First-principles data

triclinic Nb8O12F [#2], without spin polarization / r2SCAN / E_form: -2.5 eV atom⁻¹
orthorhombic Co2VB4 [#71], elements: metals / r2SCAN / lowest antisite pair formation energy: 2.87 eV
orthorhombic MnRb2Te2 [#72] / r2SCAN / ρ_calc: 4.00 g/cm3 / E_hull (compound itself excluded from the hull): -38 meV/atom / E_coh per atom: 2.95 eV atom⁻¹
monoclinic OsIn24As7Te24 [#8] / r2SCAN+rVV10 / modulus of elasticity in shear: 17 GPa / Young modulus: 43 GPa
rhombohedral GdRbO2 [#166] / HSE06 / theoretical direct band gap: 5.00 eV
Co2Rh3 [R-3m] / r2SCAN / total magnetic moment per atom: 0.0 Bohr magnetons per atom
monoclinic Ta2NiZn2O8 [#15] / r2SCAN+U (remark: the magnetic order is undecided) / total magnetic moment per atom: 0.2 Bohr magnetons per atom
hexagonal Zr5Sb3S [#193] / r2SCAN / V/N: 21 Å³/atom
orthorhombic ScYSe3 [#62] / r2SCAN / modulus of elasticity in shear: 32 GPa / Young modulus: 84 GPa
OsSi2 [Cmce] / r2SCAN / E_form: -0.5 eV atom⁻¹; vs lab value: formation enthalpy -24.6 kcal/mol (298 K)
fluorite-type ScH2 [Fm-3m] / r2SCAN / ρ_calc: 2.89 g/cm3 / E_coh per atom: 3.65 eV atom⁻¹ / total density of states (TDOS) at EF: 0.224 per eV per atom; vs lab value: density 2.851 g/cm³ (CaF2 type, 298 K)
Co2AlSi [Fm-3m] / r2SCAN / total magnetic moment per atom: 0.3 Bohr magnetons per atom